formula & symmetry & system & method & remark & surface energy [J/m²] & experimental value \\
\hline
(110)-oriented NbRu2Al surface & P4/mmm & d_slab = 8.8 Å & PET-OMAD-S (machine-learned potential) & - & 2.39 & - \\
TaNbN2 & Pmc21 & (010) surface, 5.7 Å film & PBE & - & 1.62 & - \\
(100)-oriented orthorhombic molybdenum digermanide surface & - & d_slab = 12.6 Å & optB86b-vdW & doubtful: it includes the strain energy of another functional's geometry & 2.04 & - \\
(110)-oriented LaB5C surface & P4mm & d_slab = 11.8 Å & LDA & doubtful: it includes the strain energy of another functional's geometry & 2.41 & - \\
TiTaCN & R3m & (11-20) surface, 4.6 Å film & PBE & doubtful: it includes the strain energy of another functional's geometry & 3.16 & - \\
(0001)-oriented C40 niobium disilicide surface & P6222 & d_slab = 6.6 Å & LDA & doubtful: it includes the strain energy of another functional's geometry & 2.61 & - \\
PbSnTe2 & R-3m & (11-20) surface, 4.5 Å film & PBE & - & 0.17 & - \\
PbCdSTe & R3m & (11-20) surface, 8.5 Å film & PBE & - & 0.10 & - \\
(311)-oriented fcc magnesium surface & - & d_slab = 5.4 Å & WC & doubtful: it includes the strain energy of another functional's geometry & 0.81 & Mg (P63/mmc): mean surface energy = 0.79 J/m² \\
(11-20)-oriented GaAlP2 surface & P3m1 & d_slab = 7.8 Å & MS2 & doubtful: it includes the strain energy of another functional's geometry & 0.86 & - \\
(100)-oriented InGaP2 surface & Pmn21 & d_slab = 8.1 Å & PBEsol+D3(BJ) & doubtful: it includes the strain energy of another functional's geometry & 0.88 & - \\
Cs2S3 (dicesium trisulfide) & Cmc21 & (100)-oriented surface, d_slab = 7.6 Å & PBEsol & - & 0.18 & - \\
L12 Pt3Zn & Pm-3m & (111) surface, 8.9 Å film & PET-OMat-S (machine-learned potential) & - & 1.33 & - \\
BaAg2SnS4 & I222 & (010) surface, 10.7 Å film & SevenNet-0 (machine-learned potential) & - & 0.18 & - \\
(010)-oriented In3AlAs4 surface & Cm & d_slab = 4.2 Å & PET-MAD-S 1.6 (machine-learned potential) & - & 0.52 & - \\
Al2GeSiO7 & Cm & (010) surface, 11.8 Å film & PBEsol & - & 1.73 & - \\
(110)-oriented AuIn2 surface & Fm-3m & d_slab = 11.8 Å & r2SCAN & - & 0.68 & - \\
(10-10)-oriented Zr3CN2 surface & P-3m1 & d_slab = 5.7 Å & PBE & - & 2.60 & - \\
vacancy-ordered double perovskite Rb2WCl6 & Fm-3m & (111) surface, 5.7 Å film & PBEsol & - & 0.08 & - \\
(110)-oriented NiZnAs2Te2 surface & Pmn21 & d_slab = 8.2 Å & PBEsol & - & 0.40 & - \\
Li2CaSi & P4/mmm & (110) surface, 10.0 Å film & PW91 & doubtful: it includes the strain energy of another functional's geometry & 0.37 & - \\
Cs2SnI6 & Fm-3m & (111) surface, 20.9 Å film & PET-MAD-S 1.6 (machine-learned potential) & - & 0.07 & - \\
(11-20)-oriented VBGe2 surface & P3m1 & d_slab = 7.2 Å & PBEsol & - & 0.32 & - \\
HfTiO4 (hafnium titanate) & I-4m2 & (100)-oriented surface, d_slab = 5.8 Å & rSCAN & doubtful: it includes the strain energy of another functional's geometry & 0.99 & - \\
TiO2 (titanium dioxide) & Pnma & (010)-oriented surface, d_slab = 9.2 Å & r2SCAN & doubtful: it includes the strain energy of another functional's geometry & 0.60 & TiO2 (rutile, P42/mnm): mean surface energy = 2.2 J/m² (surface enthalpy) \\
(100)-oriented ScCu3 surface & I4/mmm & d_slab = 5.9 Å & LDA & doubtful: it includes the strain energy of another functional's geometry & 1.68 & - \\
(11-20)-oriented In3P2As surface & P3m1 & d_slab = 6.4 Å & PBE+D3(BJ) & doubtful: it includes the strain energy of another functional's geometry & 0.81 & - \\
(11-20)-oriented Li4Cu2AgAl surface & R-3m & d_slab = 10.6 Å & PBE & doubtful: it includes the strain energy of another functional's geometry & 0.70 & - \\
(100)-oriented rutile vanadium dioxide surface & - & d_slab = 9.1 Å & LDA & doubtful: it includes the strain energy of another functional's geometry & 0.99 & - \\
rock-salt PbTe & Fm-3m & (001) surface, 19.3 Å film & optB88-vdW & - & 0.34 & - \\
HfTiC & R3m & (11-20) surface, 4.7 Å film & LDA & doubtful: it includes the strain energy of another functional's geometry & 3.11 & - \\
(11-20)-oriented CsLaNF surface & R3m & d_slab = 7.7 Å & PBE+D3(BJ) & doubtful: it includes the strain energy of another functional's geometry & 0.68 & - \\